- fluorine-passivated α-Al2O3(0001) with 10.2 fluorine atoms per nm², reaction Al(acac)2* + F* → Al vacancy + AlF(acac)2(g) at a top Al atom (originally bonded to 3 F and 3 O), in a rebuilt form of the surface, 1.37 nm² cell: ωB97M-V//r2SCAN+rVV10 (remark: not checked against measurements; crowded by its periodic images; the starting site has a lower form; the surface has many rebuilt forms, and lower ones may exist) ΔE_des of the etch product 5.88 eV
- alpha-AlF3 (01-12) slab with one surplus AlF3 formula unit on the surface, reaction Al(SCH3)* + 2 F* → AlF2(SCH3)(g) at the added Al atom (originally bonded to 5 F), 1.92 nm² cell: rev-vdW-DF2//r2SCAN+rVV10 (remark: not checked against measurements) ΔE_des of the etch product 3.01 eV
- adsorbate-free wurtzite ZnO(10-10), reaction ZnCl2(THF)2* + 2 H* (on O) → Zn vacancy holding 2 H + ZnCl2(THF)2(g) at a top Zn atom (originally bonded to 3 O), 1.34 nm² cell: ωB97M-V//r2SCAN+rVV10 (remark: not checked against measurements; a state may be metastable) ΔE_des of the etch product 3.20 eV
- sixfold-coordinated site on ScF3(100), reaction Sc(acac)2* + F* → Sc vacancy + ScF(acac)2(g) at a top Sc atom (originally bonded to 6 F), 1.62 nm² cell: rev-vdW-DF2//r2SCAN+rVV10 (remark: not checked against measurements; a state may be metastable; crowded by its periodic images; includes a rearrangement of the surface; the vacancy's form may be peculiar to r2SCAN+rVV10) ΔE_des of the etch product 3.84 eV
- SnF4(001), reaction SnI* + 3 F* → Sn vacancy + SnF3I(g) at a top Sn atom (originally bonded to 6 F), 1.65 nm² cell: RPBE//r2SCAN+rVV10 (remark: not checked against measurements) ΔE_des of the etch product 1.21 eV
- InF3(01-12), reaction In(HCOO)3* → In vacancy + In(HCOO)3(g) at a top In atom (originally bonded to 6 F), 1.17 nm² cell: ωB97M-V//r2SCAN+rVV10 (remark: not checked against measurements; a state may be metastable) ΔE_des of the etch product 4.17 eV
- HfF4(100) slab with one more HfF4 unit, reaction Hf(hfac)3* + F* → HfF(hfac)3(g) at the added Hf atom (originally bonded to 6 F), 1.52 nm² cell: ωB97M-V//r2SCAN+rVV10 (remark: not checked against measurements; a state may be metastable; crowded by its periodic images) ΔE_des of the etch product 2.66 eV
- amorphous HfF4 model, reaction Hf(C2H5)* + 3 F* → Hf vacancy + HfF3(C2H5)(g) at a top Hf atom (originally bonded to 6 F), 1.39 nm² cell: ωB97M-V//r2SCAN+rVV10 (remark: not checked against measurements; one site of one small amorphous model) ΔE_des of the etch product 3.04 eV
- chlorinated (-111)-oriented slab of monoclinic HfO2 with 9.2 × 10¹⁴ chlorine atoms per cm², reaction HfI2* + 2 Cl* → Hf vacancy + HfCl2I2(g) at a top Hf atom (originally bonded to 4 O and 3 Cl), 1.31 nm² cell: HSE06-D3(BJ)//r2SCAN+rVV10 (remark: not checked against measurements; includes the strain of a crowded layer; may include a rearrangement of the surface) ΔE_des of the etch product 1.89 eV
- Ru(0001) with a single adatom, reaction RuCl2(CO)3* → RuCl2(CO)3(g) at the added Ru atom (originally bonded to 3 Ru), 1.57 nm² cell: rev-vdW-DF2//r2SCAN+rVV10 (remark: not checked against measurements; a ligand lies nearer to the terrace than to the adatom; a state may be metastable; its electronic state is in doubt) ΔE_des of the etch product 4.37 eV
- (110) MgF2, reaction Mg(HCOO)* + F* → Mg vacancy + MgF(HCOO)(g) at a top Mg atom (originally bonded to 5 F), 1.58 nm² cell: rev-vdW-DF2//r2SCAN+rVV10 (remark: not checked against measurements) ΔE_des of the etch product 5.34 eV
- bare bixbyite In2O3(111), reaction In(CH3COO)3* + 3 H* (on O) → In vacancy holding 3 H + In(CH3COO)3(g) at a top In atom (originally bonded to 5 O), 1.78 nm² cell: HSE06-D3(BJ)//r2SCAN+rVV10 (remark: not checked against measurements; a state may be metastable) ΔE_des of the etch product 3.93 eV
- (10-14) NiCl2, reaction Ni(THF)* + 2 Cl* → Ni vacancy + NiCl2(THF)(g) at a top Ni atom (originally bonded to 5 Cl), 1.44 nm² cell: rev-vdW-DF2//r2SCAN+rVV10 (remark: not checked against measurements) ΔE_des of the etch product 2.95 eV
- LaCl3(10-10), reaction La(acac)3* → La vacancy + La(acac)3(g) at a top La atom (originally bonded to 8 Cl), 1.96 nm² cell: r2SCAN+rVV10 (remark: not checked against measurements) ΔE_des of the etch product 4.37 eV
- β-PbF2(111), reaction Pb(acac)* + F* → Pb vacancy + PbF(acac)(g) at a top Pb atom (originally bonded to 7 F), 1.35 nm² cell: HSE06-D3(BJ)//r2SCAN+rVV10 (remark: not checked against measurements; the vacancy's form may be peculiar to r2SCAN+rVV10) ΔE_des of the etch product 2.73 eV
- (10-14) MgCl2, reaction Mg(NH3)2* + 2 Cl* → Mg vacancy + MgCl2(NH3)2(g) at a top Mg atom (originally bonded to 5 Cl), 1.56 nm² cell: rev-vdW-DF2//r2SCAN+rVV10 (remark: not checked against measurements; a state may be metastable) ΔE_des of the etch product 2.56 eV
- CoCl2(10-14), reaction Co(CH3)2* → Co vacancy + Co(CH3)2(g) at a top Co atom (originally bonded to 5 Cl), 1.49 nm² cell: rev-vdW-DF2//r2SCAN+rVV10 (remark: not checked against measurements; its electronic state is in doubt) ΔE_des of the etch product 2.74 eV
- bare anatase TiO2(101) surface, reaction Ti(HCOO)4* + 4 H* (on O) → Ti vacancy holding 4 H + Ti(HCOO)4(g) at a top Ti atom (originally bonded to 5 O), 1.55 nm² cell: RPBE//r2SCAN+rVV10 (remark: not checked against measurements; the last uptake includes an O atom's return to its site) ΔE_des of the etch product 1.06 eV
- amorphous AlOF model, reaction Al(CH3)3* → Al vacancy + Al(CH3)3(g) at a top Al atom (originally bonded to 4 F and 2 O), in a rebuilt form of the surface, 1.39 nm² cell: RPBE//r2SCAN+rVV10 (remark: not checked against measurements; a state may be metastable; one site of one small amorphous model) ΔE_des of the etch product 0.87 eV
- amorphous ZrF4 model, reaction Zr(acac)* + 3 F* → Zr vacancy + ZrF3(acac)(g) at a top Zr atom (originally bonded to 6 F), 1.39 nm² cell: ωB97M-V//r2SCAN+rVV10 (remark: not checked against measurements; one site of one small amorphous model) ΔE_des of the etch product 3.49 eV
- (0001) LaF3, reaction LaCl2* + F* → La vacancy + LaFCl2(g) at a top La atom (originally bonded to 9 F), 1.33 nm² cell: HSE06-D3(BJ)//r2SCAN+rVV10 (remark: not checked against measurements) ΔE_des of the etch product 6.38 eV
- fivefold site on the (01-12) surface of GaF3, reaction Ga(NH3)* + 3 F* → Ga vacancy + GaF3(NH3)(g) at a top Ga atom (originally bonded to 5 F), 2.01 nm² cell: r2SCAN+rVV10 (remark: not checked against measurements) ΔE_des of the etch product 5.57 eV
- (110) CuCl, reaction Cu(CH3COO)* → Cu vacancy + Cu(CH3COO)(g) at a top Cu atom (originally bonded to 3 Cl), 1.60 nm² cell: HSE06-D3(BJ)//r2SCAN+rVV10 (remark: not checked against measurements; the whole slab distorted, so it may not be the real surface) ΔE_des of the etch product 3.30 eV
- fluorinated bixbyite Y2O3(111), with 3.1 F per nm², reaction Y(CH3)2* + F* → Y vacancy + YF(CH3)2(g) at a top Y atom (originally bonded to 3 O and 3 F), 1.94 nm² cell: ωB97M-V//r2SCAN+rVV10 (remark: not checked against measurements; a state may be metastable) ΔE_des of the etch product 8.45 eV